DFT results

* BaCd (No. 221): phonons alone in PBEsol, at 300 K electron MFP at 300 K 6.8 nm
* Sn$_{3}$Se$_{2}$S$_{4}$ (No. 164), temperature: 300: Boltzmann equation in r2SCAN+rVV10 directionally averaged lattice thermal conductivity κ$_{L}$ at 300 K from the r2SCAN phonon BTE 8.24 W m-1 K-1, κ$_{lat}$ along the lowest-conductivity axis (T = 300 K, BTE, r²SCAN) 0.50 W m-1 K-1, κ$_{L}$ anisotropy (max/min) at 300 K from the r²SCAN phonon BTE 24.10, ⟨Γ/ω⟩ (phonon BTE, r2SCAN, 300 K) 1.9 %, coherence fraction κ$_{C}$/(κ$_{P}$ + κ$_{C}$) at 300 K from r2SCAN BTE calculations 2 %
* Y$_{4}$SiAs$_{3}$ (No. 221): DFT (r2SCAN) r2SCAN square-wire resistivity ρ (w = 8 nm, T = 300 K) 53.6 μΩ·cm
* Li$_{2}$GeSiO$_{5}$ (No. 8): hybrid DFT (HSE06) calculated band gap 5.59 eV
* RbPtSi (No. 129): vdW-DF3-opt2 calculated band gap 0.00 eV
* NaBiCl$_{4}$ (No. 2): r2SCAN+rVV10 frequency of the lowest Γ-point optical mode 43 cm-1, highest zone-centre vibrational frequency including the LO shift 291 cm-1, average polar-mode frequency ⟨ω⟩ 69 cm-1
* Na$_{2}$LiI$_{5}$ (No. 164): r2SCAN+rVV10 theoretical density 4.01 g/cm³, energy above the lowest-energy combination of other phases 44 meV atom⁻¹, atomisation energy per atom 2.43 eV per atom
* BaGa2Cl4 (P4/mmm): r2SCAN+D3 volume 32.1 Å³/atom
* Li2SrO2 (P-3m1): r2SCAN+rVV10 theoretical density 3.74 g/cm³, energy above the lowest-energy combination of other phases 72 meV atom⁻¹, atomisation energy per atom 4.52 eV per atom
* Li2SiF6 (P-31m), no spin: DFT (r2SCAN) theoretical density 3.20 g/cm³, atomisation energy per atom 4.81 eV per atom [measured: Li2SiF6 (hexagonal, P321): density = 2.8 g/cm³]
* half-Heusler MgNiSb: DFT (r2SCAN) lowest principal plasma energy 5.88 eV, flat-surface solar absorptance 45 %, visible light transmittance of a film 200 nm thick 7 %
* Li5BiO5 (P-1): DFT (r2SCAN) net spin moment 0.00 μB/atom
* Na$_{2}$Ge$_{3}$P$_{3}$ (No. 12): r2SCAN, of the electrons alone, at long wavelengths birefringence 0.533, optical index n 2.834
* CaCrO4 (I41/amd): DFT (r2SCAN) net spin moment 0.00 μB/atom
* stillwellite-type SrBPO$_{5}$: hybrid DFT (HSE06) calculated band gap 7.43 eV
* SiB2O5 (C2): DFT (r2SCAN) optical permittivity ε$_{opt}$ 2.12
* Pb4CdTe5 (R-3m): r2SCAN+rVV10 volume 32.8 Å³/atom
* LiCaAl (No. 62): DFT (PBEsol) calculated band gap 0.00 eV
* TiRu2Be (Fm-3m): DFT (PBE) volume 12.9 Å³/atom
* SmOI (No. 166), temperature: 300: r2SCAN+rVV10 largest principal value of the lattice thermal conductivity tensor at 300 K from r²SCAN with van der Waals interactions 12.3 W m-1 K-1, r2SCAN-BTE orientationally averaged lattice thermal conductivity at 300 K in the isotopically pure limit 8.79 W m-1 K-1, 4-phonon to total scattering rate ratio for heat-carrying modes (phonon BTE, r2SCAN, 300 K) 6 %, MFP below which phonons contribute 50% of κ$_{lat}$ at 300 K (r²SCAN, BTE) 50.3 nm
* Li$_{2}$CaGeO$_{4}$ (No. 121): hybrid DFT (HSE06) calculated E$_{g}$ (direct) 6.23 eV
* LuBN (No. 63), wavelength: 633, thickness: 10: PBE, from the optical spectrum ħω_p (Drude) 4.81 eV
* Sm3(BO3)S3 (P-1): DFT (r2SCAN) theoretical density 5.77 g/cm³, energy above the lowest-energy combination of other phases -9 meV atom⁻¹
* CeNi$_{2}$Si (No. 166): DFT (r2SCAN) enthalpy of formation -0.65 eV per atom